* MoFe2B4 (#71): r2SCAN Fermi-level DOS projected onto Mo 4d orbitals (per eV per Mo atom) 0.53, Fermi-level DOS projected onto Fe 3d orbitals (per eV per Fe atom) 0.67, Fermi-level DOS projected onto B 2p orbitals (per eV per B atom) 0.056
* Ba2MgAl3Ge4 (#115): r2SCAN ω_p 4.84 eV, √⟨v_F²⟩ 8.85 ×10⁵ m/s, ρ_0λ product 20.8 ×10⁻¹⁶ Ω m², smallest intraband plasma frequency 1.02 eV, largest principal value of ω_p 5.88 eV, product of bulk resistivity and mean free path (ρ_0λ) along the optimal axis 14.3 ×10⁻¹⁶ Ω m²
* Ti2NbZn (#123): r2SCAN number of electrons in occupied 3d states per Ti atom 3.0, occupied Ti 3d band center relative to the Fermi level -1.19 eV, number of electrons in occupied 4d states per Nb atom 4.6, occupied Nb 4d band center relative to the Fermi level -1.43 eV, number of electrons in occupied 3d states per Zn atom 9.9, occupied Zn 3d band center relative to the Fermi level -7.14 eV
* Ba2Fe(BO3)2 (#2): r2SCAN+U m*_DOS (electrons) 21 m0, conduction-band effective DOS at 300 K 2.4e+21 cm⁻³, energy separation to the next conduction band of the same spin 0.01 eV, hole mass 8.5 m0, DOS effective mass m*_DOS (holes) 9.8 m0, 300 K effective density of valence-band states N_V 7.7e+20 cm⁻³
* Fe2CoRh8 (C2/m): r2SCAN net magnetic moment μ 0.00 μ_B/atom
* EuNiGe (#14): r2SCAN mean Eu Bader volume 20.5 Å^3, mean Ni Bader volume 17.0 Å^3, mean Ge Bader volume 23.3 Å^3
* AcMnTeO6 (Cc): r2SCAN+U number of electrons in occupied 3d states per Mn atom 4.9, occupied Mn 3d band center relative to the valence band maximum -3.87 eV, number of electrons in occupied 6d states per Ac atom 0.9, occupied Ac 6d band center relative to the valence band maximum -4.14 eV, number of electrons in occupied 5f states per Ac atom 0.4, occupied Ac 5f band center relative to the valence band maximum -3.48 eV
* Cs2(N3)Br (#127): r2SCAN+rVV10 nearest-neighbour N–N distance 1.18 Å, minimum Cs–N interatomic distance 3.20 Å, minimum Cs–Br interatomic distance 3.72 Å